Simulation summary

Sn$_{3}$CGe$_{2}$ (I$\bar{4}$m2), (001) biaxial strain, ε$_{∥}$ = +2.25%, ε$_{⊥}$ = 0
functional: r²SCAN+rVV10
near-Fermi-level density of states (DOS, window half-width ≈ 0.2 eV): 0.152 states/eV per atom

NbTa$_{3}$CN$_{3}$ (Cm), under an applied pressure of 6 GPa
functional: DFT (PBEsol)
near-Fermi-level density of states (DOS, window half-width ≈ 0.2 eV): 0.304 states/eV per atom